{"formula": "Sc3GaO6", "sg": "Cmc21", "xc": "r2SCAN meta-GGA", "upper bound on the polarization switching barrier [meV per atom]": 164, "polar well depth ΔE per atom (upper bound) [meV per atom]": 65.0, "upper bound on the ideal switching field [MV/cm]": 408, "energy difference ΔE (non-polar reference minus polar structure) [meV per atom]": 128}